| compound | space group | case | functional | remark | result |
|---|---|---|---|---|---|
| rhodium metal (Rh) | Fm-3m, no. 225 | Sc_Rh at the 1/2⟨110⟩ edge dislocation, Burgers vector 1/2⟨110⟩, line along ⟨112⟩, glide plane (111), one defect per 9.3 Å of line | DFT-PBEsol | - | Sc nearest-neighbour distance in bulk 2.7 Å; q_Löwdin(Sc), bulk 0.28 e |
| iridium (Ir) | Fm-3m, no. 225 | substitutional Sc on the Ir site at the 1/2⟨110⟩ 60° dislocation, Burgers vector 1/2⟨110⟩, line along ⟨110⟩, glide plane (111), one defect per 8.1 Å of line | DFT-PBEsol | - | Sc nearest-neighbour distance in bulk 2.69 Å; q_Löwdin(Sc), bulk 0.12 e |
| an extra Sc atom in amorphous SiO2 | - | charge +1, mean over cells' lowest sites | DFT-r2SCAN | this method missed its lab check; a learned potential made the glass | shortest Sc–X distance (X = any atom) 1.88 Å |
| nickel monoaluminide (NiAl) | Pm-3m, no. 221 | Sc_Ni at the (110) APB, with a shift of 1/2[1-11], after sliding sideways from the ideal structure | DFT-r2SCAN | - | dNN(Sc), site closest to fault plane 2.556 Å; Bader charge of Sc far from the fault 1.27 e; distance between Sc and its closest neighboring atom, far from the fault 2.656 Å; ΔV_rel at a site remote from the fault plane 14.2 Å³ |
| Sc_i in a-SiCN:H ([H] = 39 at.%) | - | charge +2, mean over cells' lowest sites | DFT-r2SCAN | this method missed its lab check; the glass is a bond-switching model | shortest Sc–X distance (X = any atom) 2.08 Å |